Calculated properties

Within r2SCAN, Hg3SeS2 [Imm2] (carriers: holes, per-atom: 0.05) is found to have a r2SCAN superconducting transition temperature at a doping of 0.05 holes per atom of 0.0 K, a r2SCAN-based critical temperature for superconductivity in anisotropic theory under p-type doping of 0.05 holes per atom of 0.0 K, an EPC constant λ at a p-type doping level of 0.05 holes/atom (r2SCAN) of 0.15 and a r2SCAN logarithmically averaged phonon energy ħω_log at a doping of 0.05 holes per atom of 6.2 meV.